Ti₃PtSi₄ (Pm) by PET-OMat-S (machine-learned potential) => G_Hill 53.52 GPa, E_VRH 142.3 GPa
ZrTiGe2 (Pmma) by AM05 => mean density of states in a window of roughly ±0.4 eV centred on EF 0.559 states/eV per atom
NiCoAl (F4̄3m), -2.25% biaxial strain in the (001) plane, other dimensions held by EAM (force field) => E_strained − E_unstrained 19.35 meV atom⁻¹, average in-plane stress (tensile positive) -10.53 GPa
NbCrCN (P3m1), +2% biaxial strain in the (11-20) plane by r²SCAN => mean density of states in a window of roughly ±0.2 eV centred on EF 0.157 states/eV per atom, E_strained − E_unstrained 16.04 meV atom⁻¹, average in-plane stress (tensile positive) 13.23 GPa